With PBEsol, we obtain for silicon carbide (SiC) (P6_3/mmc) a theoretical density of 3.984 g/cm^3, an average distance from each atom to its closest neighbor of 2.029 Å, a lattice constant a of 2.854 Å, a unit-cell parameter c of 4.737 Å and a min. NN distance for Si of 2.029 Å. When SiC (hexagonal, P63mc) is measured, the density is 3.16 g/cm³.
With PBEsol, we obtain for L11 CoPt a theoretical density of 16.18 g/cm^3, an average distance from each atom to its closest neighbor of 2.620 Å, a lattice constant a of 2.664 Å, a unit-cell parameter c of 12.73 Å and an average distance from the Co site to its 12 nearest neighbors of 2.642 Å. Experiment gives CoPt (phase not stated) a density of 15.7 g/cm³ (X-ray density).
With PBEsol, we obtain for Cd5BeS3Se3 (P3m1) a theoretical density of 5.111 g/cm^3, an average distance from each atom to its closest neighbor of 2.456 Å, a lattice constant a of 4.090 Å, a unit-cell parameter c of 20.27 Å and an average distance from the Be site to its 4 nearest neighbors of 2.343 Å.
Calculations on nickeline (NiAs) (P63/mmc) with PBEsol yield a theoretical density of 7.978 g/cm^3, an average distance from each atom to its closest neighbor of 2.420 Å, a lattice constant a of 3.601 Å, a unit-cell parameter c of 4.952 Å and an average distance from the Ni site to its 8 nearest neighbors of 2.434 Å. When it is measured, the density is 7.57 g/cm³ (hexagonal) and a = 3.618, c = 5.034 Å (niccolite, 298 K, X-ray diffraction).
Calculations on YInGa2O6 (R3) with PBEsol yield a theoretical density of 6.321 g/cm^3, an average distance from each atom to its closest neighbor of 2.001 Å, a lattice constant a of 5.286 Å, a unit-cell parameter c of 14.30 Å and an average distance from the Y site to its 6 nearest neighbors of 2.268 Å.
With PBEsol, we obtain for GeSi3 (P-4m2) a theoretical density of 3.155 g/cm^3, an average distance from each atom to its closest neighbor of 2.368 Å, a lattice constant a of 3.880 Å, a unit-cell parameter c of 5.485 Å and an average distance from the Ge site to its 4 nearest neighbors of 2.392 Å.
Calculations on AsSb3Se3Te3 (Cm) with PBE+D3(BJ) yield a theoretical density of 6.199 g/cm^3, an average distance from each atom to its closest neighbor of 2.707 Å, a lattice constant a of 14.35 Å, a unit-cell parameter b of 4.032 Å, a unit-cell parameter c of 9.831 Å and a cell angle beta (conventional cell) of 93.39 deg.
With r²SCAN, we obtain for tantalum carbide (TaC) (P6_3mc) a theoretical density of 11.51 g/cm^3, an average distance from each atom to its closest neighbor of 2.077 Å, a lattice constant a of 3.414 Å, a unit-cell parameter c of 22.07 Å and an average distance from the Ta site to its 4 nearest neighbors of 2.083 Å. Experiment gives TaC (cubic, Fm-3m) a density of 14.5 g/cm³ (293 K).
With PBEsol, we obtain for ZnZrN2 (Ima2) a theoretical density of 4.358 g/cm^3, an average distance from each atom to its closest neighbor of 1.963 Å, a lattice constant a of 5.970 Å, a unit-cell parameter b of 8.067 Å, a unit-cell parameter c of 5.843 Å and an average distance from the Zn site to its 3 nearest neighbors of 1.987 Å.
Calculations on Cs2TlNiF6 (Fm-3m) with PBE yield a theoretical density of 5.634 g/cm^3, an average distance from each atom to its closest neighbor of 2.270 Å, a lattice constant a of 9.118 Å and an average distance from the Ni site to its 6 nearest neighbors of 1.943 Å.
With PBE, we obtain for Ba3GeO5 (I4/mcm) a theoretical density of 5.814 g/cm^3, an average distance from each atom to its closest neighbor of 2.209 Å, a lattice constant a of 7.409 Å, a unit-cell parameter c of 11.75 Å and an average distance from the Ge site to its 4 nearest neighbors of 1.784 Å. In experiments on Ba3GeO5 (tetragonal), the density is 5.79 g/cm³.
Calculations on Ga3Al4As7 (R3m) (R3m configuration, 43% heteroatomic pairs) with PBE yield a theoretical density of 4.225 g/cm^3, an average distance from each atom to its closest neighbor of 2.483 Å, a lattice constant a of 4.059 Å and a unit-cell parameter c of 69.53 Å.
Calculations on hexagonal close-packed palladium with r²SCAN yield a theoretical density of 11.79 g/cm^3, an average distance from each atom to its closest neighbor of 2.737 Å, a lattice constant a of 2.737 Å, a unit-cell parameter c of 4.621 Å and an average distance from the Pd site to its 12 nearest neighbors of 2.768 Å. When Pd (cubic, Fm-3m) is measured, the density is 12 g/cm³ (293 K).
Calculations on La4PdZnO8 (C2/m) with PBE yield a theoretical density of 6.505 g/cm^3, an average distance from each atom to its closest neighbor of 2.157 Å, a lattice constant a of 13.53 Å, a unit-cell parameter b of 3.949 Å, a unit-cell parameter c of 8.256 Å and a cell angle beta (conventional cell) of 98.19 deg.
With rev-vdW-DF2, we obtain for Bi2SiWO8 (Pm) a theoretical density of 6.891 g/cm^3, an average distance from each atom to its closest neighbor of 1.803 Å, a lattice constant a of 4.914 Å, a unit-cell parameter b of 7.197 Å, a unit-cell parameter c of 5.210 Å and a cell angle beta (conventional cell) of 97.61 deg.
Calculations on Hg5S4Se (I-4m2) with PBEsol yield a theoretical density of 7.691 g/cm^3, an average distance from each atom to its closest neighbor of 2.561 Å, a lattice constant a of 4.202 Å and an average distance from the Hg site to its 4 nearest neighbors of 2.570 Å.
Calculations on Ti5Cr2N7 (C2/m) (C2/m configuration, 48% heteroatomic pairs) with PBEsol yield a theoretical density of 5.805 g/cm^3, an average distance from each atom to its closest neighbor of 2.046 Å, a lattice constant a of 9.703 Å, a unit-cell parameter b of 2.961 Å, a unit-cell parameter c of 8.837 Å and a cell angle beta (conventional cell) of 95.86 deg.
With PBEsol, we obtain for Ga2AlBP4 (Pm) a theoretical density of 3.508 g/cm^3, an average distance from each atom to its closest neighbor of 2.168 Å, a lattice constant a of 6.101 Å, a unit-cell parameter b of 3.653 Å, a unit-cell parameter c of 6.397 Å and a cell angle beta (conventional cell) of 90.15 deg.
With PBEsol, we obtain for Ga2InN3 (Immm) a theoretical density of 7.788 g/cm^3, an average distance from each atom to its closest neighbor of 2.114 Å, a lattice constant a of 3.077 Å, a unit-cell parameter b of 4.415 Å, a unit-cell parameter c of 9.301 Å and an average distance from the Ga site to its 6 nearest neighbors of 2.162 Å.
With rev-vdW-DF2, we obtain for ZnSnSe2 (P-6m2) a theoretical density of 4.594 g/cm^3, an average distance from each atom to its closest neighbor of 2.575 Å, a lattice constant a of 4.014 Å, a unit-cell parameter c of 17.71 Å and a mean first-shell distance at the Se site of 2.610 Å.
With PBE, we obtain for ordered Mg0.2Hg0.2Zn0.6Te (R3m) a theoretical density of 5.510 g/cm^3, an average distance from each atom to its closest neighbor of 2.710 Å, a lattice constant a of 4.477 Å, a unit-cell parameter c of 55.15 Å and an average distance from the Te site to its 4 nearest neighbors of 2.749 Å.
Calculations on SnSi2O6 (C222) with LDA yield a theoretical density of 3.133 g/cm^3, an average distance from each atom to its closest neighbor of 1.644 Å, a lattice constant a of 5.182 Å, a unit-cell parameter b of 9.478 Å, a unit-cell parameter c of 5.845 Å and an average distance from the Sn site to its 4 nearest neighbors of 1.915 Å.
Calculations on AgCuSnBi (P3m1) with PBE yield a theoretical density of 8.964 g/cm^3, an average distance from each atom to its closest neighbor of 2.743 Å, a lattice constant a of 4.401 Å, a unit-cell parameter c of 5.512 Å and an average distance from the Ag site to its 8 nearest neighbors of 2.929 Å.
Calculations on Sn2SeH2 (C2/m) with rev-vdW-DF2 yield a theoretical density of 5.113 g/cm^3, an average distance from each atom to its closest neighbor of 2.135 Å, a lattice constant a of 9.450 Å, a unit-cell parameter b of 7.574 Å, a unit-cell parameter c of 5.821 Å and a cell angle beta (conventional cell) of 96.86 deg.